Simulation summary

Calculations on S_O-W_Hf in m-HfO2 (charge -1, spin 3/2, on the O site with 3 Hf at a mean 2.08 Å, about C1 symmetry, nucleus: O with 3 Hf at 2.04 to 2.11 Å, 3.0 Å from the atom with the most spin) with r²SCAN on HSE06 geometries yield a CQ(¹⁷O) of 2.49 MHz and a ∫(ρ↑ − ρ↓) dV over the atom's Voronoi cell of 0.040 electrons.
Calculations on F_O-V_Y in cubic O3Y2 (charge -1, spin 1/2, on the Y site with 6 O at a mean 2.28 Å, about C1 symmetry, nucleus: O with 4 Y at 2.27 to 2.37 Å, 2.76 Å from the atom with the most spin) with r²SCAN on HSE06 geometries (remark: this charge is never the stable one) yield a CQ(¹⁷O) of -0.78 MHz and a ∫(ρ↑ − ρ↓) dV over the atom's Voronoi cell of 0.062 electrons.
With r²SCAN on HSE06 geometries, we obtain for N_O-N_O in anatase (O2Ti) (charge -1, spin 1/2, about C1 symmetry, nucleus: O with 3 Ti at 1.93 to 1.99 Å, 2.76 Å from the atom with the most spin) (remark: this charge is never the stable one) a CQ(¹⁷O) of -0.83 MHz and a ∫(ρ↑ − ρ↓) dV over the atom's Voronoi cell of 0.034 electrons.
Calculations on N on O's site next to Si on Hf's site in HfSiO4 [I41/amd] (charge -2, spin 1/2, about C1 symmetry, nucleus: O with 1 Si at 1.60 Å and 1 Hf at 2.11 Å, 2.5 Å from the atom with the most spin) with r²SCAN on HSE06 geometries yield a CQ(¹⁷O) of -2.33 MHz and a ∫(ρ↑ − ρ↓) dV over the atom's Voronoi cell of 0.051 electrons.
With r²SCAN on HSE06 geometries, we obtain for P_Si-Zr_Si in low quartz (O2Si) (charge 0, spin 1/2, about C1 symmetry, nucleus: O with 1 P at 1.60 Å and 1 Si at 1.63 Å, 1.6 Å from the atom with the most spin) (remark: this charge is never the stable one) a CQ(¹⁷O) of -7.10 MHz and a ∫(ρ↑ − ρ↓) dV over the atom's Voronoi cell of 0.034 electrons.
With DFT-HSE06, we obtain for Ca_Al-Y_Al in α-Al2O3 [R-3c] (charge 0, spin 1/2, about C1 symmetry, nucleus: O with 2 Al at 1.84 to 1.91 Å, 1 Y at 2.10 Å and 1 Ca at 2.23 Å, 2.26 Å from the atom with the most spin) (remark: the sign means little, as η is near 1) a CQ(¹⁷O) of 4.76 MHz and an EFG asymmetry parameter η of 0.93.
Calculations on Sc_Hf-Ti_Hf in ordered Hf0.5Zr0.5O2 [Pc] (polar orthorhombic phase, Hf and Zr in alternate (001) planes, charge 0, spin 1/2, about C1 symmetry, nucleus: O with 1 Hf at 2.02 Å, 1 Zr at 2.13 Å and 1 Sc at 2.16 Å, 2.71 Å from the atom with the most spin) with DD-PBE0 on HSE06 geometries (remark: a lower, rearranged state exists; the sign means little, as η is near 1) yield a CQ(¹⁷O) of -0.80 MHz.
Calculations on F_O-N_O in monoclinic O2Zr [P21/c] (charge +1, spin 1/2, on the O site with 3 Zr at a mean 2.09 Å and the O site with 3 Zr at a mean 2.09 Å, about C1 symmetry, nucleus: O with 3 Zr at 2.06 to 2.15 Å, 2.87 Å from the atom with the most spin) with r²SCAN on HSE06 geometries (remark: this charge is never the stable one; the sign means little, as η is near 1) yield a CQ(¹⁷O) of -0.35 MHz.
With DFT-HSE06, we obtain for Si_Ge-V_Ge in rutile GeO2 (charge -2, spin 1, about C1 symmetry, nucleus: O with 1 Si at 1.80 Å and 1 Ge at 1.93 Å, 4.16 Å from the atom with the most spin) (remark: the sign means little, as η is near 1) a CQ(¹⁷O) of -13.1 MHz and an EFG asymmetry parameter η of 0.96.
With r²SCAN on HSE06 geometries, we obtain for Ir on Sn's site in rutile SnO2 [P42/mnm] (charge +1, spin 1, about D2h symmetry, nucleus: O with 1 Ir at 1.97 Å and 2 Sn at 2.09 to 2.12 Å, 1.97 Å from the atom with the most spin, mean of 4 alike) a CQ(¹⁷O) of 5.49 MHz and a ∫(ρ↑ − ρ↓) dV over the atom's Voronoi cell of 0.115 electrons.
Calculations on Ga_Mg-V_Mg in magnesium oxide MgO (charge +2, spin 3/2, about C2v symmetry, nucleus: O with 5 Mg at 2.09 to 2.20 Å, 2.97 Å from the atom with the most spin, mean of 2 alike) with r²SCAN on HSE06 geometries yield a CQ(¹⁷O) of -7.46 MHz and a ∫(ρ↑ − ρ↓) dV over the atom's Voronoi cell of 0.473 electrons.
With r²SCAN on HSE06 geometries, we obtain for Ag_Zn-Al_Zn in zinc oxide ZnO (charge +1, spin 1/2, about C1 symmetry, nucleus: O with 3 Zn at 1.95 to 1.97 Å and 1 Ag at 2.10 Å, 2.1 Å from the atom with the most spin) a CQ(¹⁷O) of -2.10 MHz and a ∫(ρ↑ − ρ↓) dV over the atom's Voronoi cell of 0.142 electrons.
With r²SCAN on HSE06 geometries, we obtain for Al_Si-H_i in O4SiZr [I41/amd] (charge -1, spin 1/2, about C1 symmetry, nucleus: O with 1 H at 0.98 Å, 1 Al at 1.78 Å and 2 Zr at 2.25 to 2.35 Å, 2.25 Å from the atom with the most spin) (remark: this charge is never the stable one) a CQ(¹⁷O) of -6.36 MHz and a ∫(ρ↑ − ρ↓) dV over the atom's Voronoi cell of 0.025 electrons.
With DFT-HSE06, we obtain for O_N-O_N in h-BN (at the measured lattice, charge -1, spin 1/2, about C1 symmetry, nucleus: O with 2 B at 1.37 Å, part of the defect, 2.56 Å from the atom with the most spin) (remark: the sign means little, as η is near 1) a CQ(¹⁷O) of -5.45 MHz and an EFG asymmetry parameter η of 0.93.
Calculations on Hf_Ga-V_Ga in beta-Ga2O3 [C2/m] (charge -1, spin 1/2, on the Ga site with 4 O at a mean 1.84 Å and the Ga site with 4 O at a mean 1.84 Å, about Cs symmetry, nucleus: O with 2 Ga at 1.98 to 1.99 Å, with the most spin) with r²SCAN on HSE06 geometries (remark: this charge is never the stable one) yield a CQ(¹⁷O) of -14.0 MHz and a ∫(ρ↑ − ρ↓) dV over the atom's Voronoi cell of 0.896 electrons.
Calculations on Sc on La's site in hexagonal La2O3 [P-3m1] (charge -1, spin 1/2, about Cs symmetry, nucleus: O with 4 La at 2.32 to 2.43 Å, 2.34 Å from the atom with the most spin, mean of 2 alike) with r²SCAN on HSE06 geometries (remark: the cell is far too small for this state) yield a CQ(¹⁷O) of 0.87 MHz and a ∫(ρ↑ − ρ↓) dV over the atom's Voronoi cell of 0.066 electrons.
With r²SCAN on HSE06 geometries, we obtain for the point defect Bi_Si in sinoite (N2OSi2) (charge -2, spin 1/2, about C1 symmetry, nucleus: O with 2 Si at 1.61 to 1.66 Å, 5.27 Å from the atom with the most spin) (remark: this charge is never the stable one) a CQ(¹⁷O) of -4.65 MHz and a ∫(ρ↑ − ρ↓) dV over the atom's Voronoi cell of 0.008 electrons.